{"compound": "Ga₂NP(112̄0)", "space_group": "P3m1", "system": "7.0 Å film", "method": "r2SCAN", "ionisation energy [eV]": 5.54}
{"compound": "RuIrPtNiAl₄", "space_group": "Pmmm", "system": "Au incorporated on the Pt sublattice, 1 in 4", "method": "PBE", "remark": "doubtful: it includes the strain energy of another functional's geometry", "ΔE_sub [eV]": 1.60}
{"compound": "ZrMoTe₄", "space_group": "P2₁/m", "method": "LDA", "density of electronic states g(E) within roughly 0.4 eV on either side of the Fermi level [states/eV per atom]": 0.463}
{"compound": "Cs₄WSeO₆", "space_group": "P3", "system": "neutral Cs vacancy (site 4 of 4), 36-atom cell, from the pure elements", "method": "LDA", "energy of formation [eV]": 3.30}
{"compound": "C", "system": "Li substituting for C in a sheet, 2.08% Li", "method": "r2SCAN", "remark": "doubtful", "electron affinity χ [eV]": 4.19}
{"compound": "PbGeSi₄C₄Sn₂", "space_group": "Cm", "method": "PET-OMAD-S (machine-learned potential)", "cell volume per atom [Å³/atom]": 16.9}
{"compound": "HfGe₂SiO₈", "space_group": "P2/m", "method": "PBEsol", "unit-cell edge length a [Å]": 4.444, "b [Å]": 2.921, "unit cell dimension c [Å]": 9.002, "ρ_calc [g/cm^3]": 6.818, "average nearest-neighbor distance [Å]": 1.871, "average distance d_avg from Hf to the 6 nearest atoms [Å]": 2.038}
{"compound": "BiS₂ (bismuth disulfide)", "space_group": "C2/m", "system": "(0 0 1) surface plane, 22.0 Å film", "method": "PW91", "γ_surf [J/m^2]": 0.14}
{"compound": "tetragonal FeTe", "space_group": "P4/nmm", "system": "sheet, 1 layer", "method": "PBE+D3(BJ)", "cleaving energy [J/m^2]": 0.57}
{"compound": "RuAl", "space_group": "P4/mmm", "system": "Ge substituting for Al, under -2.4% of biaxial strain in the (001) plane, 1 in 16", "method": "PBEsol", "ΔE_sub [eV]": 0.30}
{"compound": "W2Se3Te", "space_group": "Pmn21", "method": "rev-vdW-DF2", "calculated minimum direct band gap [eV]": 1.015}
{"compound": "CoNiCu2", "space_group": "I-4m2", "method": "PBEsol", "magnetization M [Bohr magnetons per atom]": 0.51}